SCAN predicts that Cu7Ag (P-6m2, hexagonal) (remark: doubtful: it includes the strain energy of another functional's geometry) has an energy of mixing from Ag and Cu in the P63/mmc structure of 59.55 meV/atom.